Computed values

According to r2SCAN with HSE06 band edges, substitutional S on the O site (SO) in rhombohedral GaInZnO<sub>4</sub> (space group #160) (Wyckoff 3a site, coordinated by 1 Ga and 3 Zn, mean neighbour distance 1.98 Å) (remark: an unsure finite-size correction; the host's gap may be too narrow) has a (6+/0) charge transition level above the VBM of 1.00 eV and a (6+/0) charge transition level below the CBM of 2.02 eV.

According to HSE, C on O's site in monoclinic HfO2 (space group P21/c) (on the 4e site with 3 Hf + 1 O neighbours at a mean 2.19 Å) (remark: the host's gap may be too narrow) has a (4+/3+) charge transition level above the VBM of 2.38 eV, a (4+/3+) charge transition level below the CBM of 3.30 eV, a (+/-) charge transition level above the VBM of 3.20 eV, a (+/-) charge transition level below the CBM of 2.49 eV, a (-/2-) charge transition level above the VBM of 3.64 eV and a (-/2-) charge transition level below the CBM of 2.05 eV.

According to r2SCAN with HSE06 band edges + a hydrogenic model with r2SCAN's band mass, a B interstitial defect (B<sub>i</sub>) in monoclinic Ga<sub>2</sub>O<sub>3</sub> (remark: a lower state may be missing; the host's gap may be too narrow) has a (+/0) charge transition level above the VBM of 4.17 eV and a (+/0) charge transition level below the CBM of 0.03 eV.

According to HSE, an Ag interstitial defect (Ag<sub>i</sub>) in 4H-SiC (μ<sub>tot</sub>(q = 0) = 1 μB, μ<sub>tot</sub>(q = -1) = 0 μB, q = -1 in a metastable atomic configuration) (remark: one charge is never the lowest (negative U)) has a (0/-) charge transition level above the VBM of 2.57 eV and a (0/-) charge transition level below the CBM of 0.57 eV.